Simulation summary

PET-MAD-S 1.6+D3(BJ) (machine-learned potential) run on CsLi2RbSSe (space group Amm2, No. 38) finished: lowest zone-center optical phonon frequency (negative if imaginary) = -104.5 cm⁻¹
GGA-PBEsol run on Al2CoHfIr2Ti2 (space group P-4m2, No. 115) finished: lowest zone-center optical phonon frequency (negative if imaginary) = 86.63 cm⁻¹
MACE-MPA-0 (machine-learned potential) run on AgAl5NbW2 (space group C2, No. 5) finished: lowest zone-center optical phonon frequency (negative if imaginary) = 42.55 cm⁻¹
HSE06+D3(BJ) run on KrF3 (space group P21/c), at 0.5 GPa finished: lowest zone-center optical phonon frequency (negative if imaginary) = 29.55 cm⁻¹